{"formula": "monoclinic MnSb2S4", "case": "+1.5% biaxial strain in the (001) plane, other dimensions held", "xc": "r²SCAN+rVV10", "mean distance to the closest neighbouring atom [Å]": 2.503, "minimum first-shell distance around Mn [Å]": 2.497, "maximum distance from Mn to its first-shell neighbors [Å]": 2.659}
{"formula": "cubic PbTiO3", "sg": "Pm-3m", "case": "on the lattice of PbSnO3", "xc": "GGA-PBE", "mean distance to the closest neighbouring atom [Å]": 2.234, "average of the 6 shortest interatomic distances from the Ti site [Å]": 2.063}